Computed values

At the r2SCAN level, Ca2NiZn2P3 (No. 194) shows a shear modulus of 50 GPa and a Young's modulus of 124 GPa.

At the r2SCAN level, TiVNi4Zn2Sb4 (P-42m) shows a shear modulus of 57 GPa and a Young's modulus of 148 GPa.

According to r2SCAN, La2Be2GaGe (No. 186) has a shear modulus of 53 GPa and a Young's modulus of 129 GPa.

At the r2SCAN level, MgAl2B28 (P1) shows a shear modulus of 186 GPa and a Young's modulus of 423 GPa.

At the r2SCAN level, TiTa3N4 (No. 221) shows a shear modulus of 144 GPa and a Young's modulus of 380 GPa.

According to r2SCAN, Ti3Mn2CuO (No. 44) has a shear modulus of 94 GPa and a Young's modulus of 227 GPa.

At the r2SCAN level, Ba4Ru3O12 (No. 166) shows a shear modulus of 54 GPa and a Young's modulus of 140 GPa.

According to r2SCAN+U, CsCr3O8 (No. 147) has a shear modulus of 21 GPa and a Young's modulus of 46 GPa.

At the r2SCAN+rVV10 level, Sr5B2C4 (No. 83) shows a shear modulus of 14 GPa and a Young's modulus of 39 GPa.

According to r2SCAN, LiCr4GaC2 (No. 51) has a shear modulus of 93 GPa and a Young's modulus of 218 GPa.

At the r2SCAN level, FeRhAl2 (No. 139) shows a shear modulus of 94 GPa and a Young's modulus of 238 GPa.

At the r2SCAN level, LiSr3OsO6 (C2) shows a shear modulus of 39 GPa and a Young's modulus of 99 GPa.